Task: estimate the r²SCAN result for tetragonal Ti3Mo2 (I4/mmm, #139).
Answer: enthalpy of formation -0.03 eV/atom

Q: What does PBEsol give for monoclinic Li2ThSnSe4 (P2/m, #10)?
A: The elastic Debye temperature θD is 215.5 K.